Simulation summary

Compound	Space group	Case	Method	Remark	Result
OH-terminated α-cristobalite SiO2(101), 4.9 single SiOH/nm²	-	reaction O-H* + BCl3 → O-BCl2* + HCl (first ligand exchange), 1.63 nm² cell	RPBE//r2SCAN+rVV10	not checked against measurements; other bonds change too	reaction energy (from the separated reactants to the separated products) -0.30 eV; reaction energy (from the separated reactants to the adsorbed products, before desorption) -0.29 eV; desorption energy of the gaseous product -0.01 eV
rutile TiO2 with 1 Y for Ti and 1 Sb for Ti in 8 formula units	-	lowest arrangement found, stress-free, space group C2, the ideal rutile cell's axes a ≤ b	DFT-LDA	the same calculation in r2SCAN+rVV10 missed its lab check; functionals disagree on whether it's polar; the cell is polar, so this may be a frozen ferroelectric's response; undoped rutile TiO2 comes out much too soft	soft-mode frequency along a 214 cm-1; soft-mode frequency along b 214 cm-1; soft-mode frequency along c 76 cm-1; soft-mode share of the ionic permittivity along a 0.20; soft-mode share of the ionic permittivity along b 0.20; soft-mode share of the ionic permittivity along c 0.77
solid Ga(iPr-amd)2Cl	-	molecular crystal, space group C2/c, 2 formula units per primitive cell	r2SCAN+rVV10//rev-vdW-DF2	the same calculation in rev-vdW-DF2 missed its lab check on differences between like compounds	static sublimation energy (no vibrations) 151.0 kJ/mol; sublimation enthalpy at 298 K (estimated as the static energy minus 2RT) 146.0 kJ/mol
(110) facet of CsCl-type RuSi, Ru/Si-terminated, with adsorbed CN	-	0.97 nm² cell	rev-vdW-DF2	the surface itself rearranges; at best metastable in rev-vdW-DF2; a forced packing, past saturation	work function (14.4 per nm²) 9.49 eV; mean Bader charge per adsorbate (14.4 per nm²) -0.53 e
HfO2	Pca21	Ir on Hf's site, with the pure elements as reservoirs	HSE06 hybrid DFT	a hybrid suits this metal reservoir poorly; not checked against measurements	formation energy with Fermi level in mid gap 9.73 eV; most stable charge with Fermi level in mid gap -1 e; formation energy with Fermi level at valence band top (charge +3) 7.27 eV; formation energy with Fermi level at valence band top (charge +2) 7.39 eV; formation energy with Fermi level at valence band top (charge +1) 8.38 eV; formation energy with Fermi level at valence band top (charge 0) 10.10 eV
pair of neutral Ba and Lu atoms in vacuum	-	lowest electronic state found, head-on collision, by centre-of-mass energy	scalar-relativistic PBE0	not checked against measurements	distance of closest approach (at 1000 eV) 0.745 Å; distance of closest approach (at 3000 eV) 0.551 Å
a-Si3N4 surface bearing 4.3 NH2 groups and 4.3 NH groups per nm²	-	reaction N-H* + Ru(tmm)(CO)3 → N-Ru(CO)3(tmm·H)* (Ru(tmm)(CO)3 = tricarbonyl(trimethylenemethane)ruthenium), 1.16 nm² cell	rev-vdW-DF2//r2SCAN+rVV10	r2SCAN+rVV10 missed its lab check on barriers; its edge-sharing tetrahedra may be unusually reactive; one patch of a glass that a learned potential made; the reference surface relaxed to a lower form; the saddle may be that of another motion; the slab has a lower form	transition-state energy (relative to the separated reactants) 0.39 eV
gas-phase dissociation B(tBu)Cl2⁺ → BCl2 + tBu⁺	-	-	ωB97M-V//ωB97X-D3(BJ)	not checked against measurements	dissociation energy at 0 K 1.17 eV
a free-standing (111) film of 5 cation layers cut from monoclinic (P21/c) ZrO2	-	with 5 H2O taken up on each face per 49 Å² cell	r2SCAN+rVV10	not checked against measurements	change from the bulk in the spacing between cation layers 1 and 2 (counted from the surface, mean of both faces) 0.1 %; change from the bulk in the spacing between cation layers 2 and 3 (counted from the surface, mean of both faces) 0.2 %
low-density a-InGaZnO4 (ρ = 5.53 g/cm³)	-	11 O atoms (those within 4 Å of the defect) at an O vacancy (charge 0; the missing O was bonded to 1 In and 2 Ga; nearest metals Ga at 1.6 Å, In at 1.7 Å, Ga at 2.5 Å, Zn at 3.0 Å and Ga at 3.5 Å)	r2SCAN meta-GGA	not checked against measurements; a learned potential made the glass	mean initial-state O 1s binding-energy shift (relative to the same atoms without the defect) -0.03 eV
V_Ga–2H near the a-Al2O3/a-InGa3Zn2O8 interface	-	2.2 Å into the amorphous InGa3Zn2O8 from interface 1	r2SCAN meta-GGA	one site in one model; the defect moves or rebonds away from this site; not checked against measurements	binding energy (positive if bound) relative to 2 free H atoms (Fermi level at mid-gap of amorphous InGa3Zn2O8) 8.76 eV; binding energy (positive if bound) relative to 2 free H atoms (Fermi level at the CBM of amorphous InGa3Zn2O8) 7.05 eV
interstitial molecular O2 in amorphous Ga2O3	-	at a site beside a void where it rests at charge 0 as a triplet O2 molecule, with O bonded to no metal, and O bonded to no metal	HISS	a learned potential made the glass; not checked against measurements, and a related check on crystals missed; one site in one model	transition level below conduction band (0/-2) 1.70 eV; transition level below conduction band (0/-1) 1.94 eV; transition level below conduction band (-1/-2) 1.46 eV
intermediate of the gas-phase silylation Ir(acac)(cod) + Si2H6 → Ir(SiH3)(cod) + SiH3OC(CH3)(CHC(CH3)(O))	-	singlet, whose only reacting bonds are the old Ir-O and the new Ir-Si; acac: acetylacetonate, cod: 1,5-cyclooctadiene	ωB97X-D3(BJ)	-	Ir-O distance (bond that the reaction breaks) 2.07 Å; Ir-O Mayer bond order (bond that the reaction breaks) 0.82; Si-Si distance (bond that the reaction breaks) 3.00 Å; Si-Si Mayer bond order (bond that the reaction breaks) 0.15; Ir-Si distance (bond that the reaction forms) 2.36 Å; Ir-Si Mayer bond order (bond that the reaction forms) 0.92
ceria (CeO2)	Fm-3m, #225	substitutional Ba on the Ce site, with the pure elements as reservoirs	rev-vdW-DF2 with HSE06 band edges	not checked against measurements	formation energy with Fermi level in mid gap 5.57 eV; most stable charge with Fermi level in mid gap -2 e
zinc-blende SiGe	-	Zn interstitial defect, an ordered alloy, in its lowest form at each charge	HSE06 hybrid DFT	not checked against measurements	change in formation energy at a hydrostatic volume change of -1.5% (charge +1, Fermi level at the valence band top) 112 meV; change in formation energy at a hydrostatic volume change of +1.5% (charge +1, Fermi level at the valence band top) -108 meV; change in formation energy at -2% biaxial strain in the (001) plane (charge +1, Fermi level at the valence band top) 279 meV; change in formation energy at +2% biaxial strain in the (001) plane (charge +1, Fermi level at the valence band top) -25 meV; change in formation energy at -1% strain under uniaxial stress along [110] (charge +1, Fermi level at the valence band top) 115 meV; change in formation energy at +1% strain under uniaxial stress along [110] (charge +1, Fermi level at the valence band top) -6 meV
polar orthorhombic (Pca21) ZrO2 with La on 6.25% of the cation sites and Nb on 6.25% of the cation sites	-	(001) film at -2% biaxial strain, one quasi-random Zr28La2Nb2O64 cell	r2SCAN+rVV10	-	effective coordination number of La 6.8; mean bond length of La 2.357 Å; effective coordination number of Zr 6.7; mean bond length of Zr 2.133 Å; effective coordination number of Nb 6.5; mean bond length of Nb 2.034 Å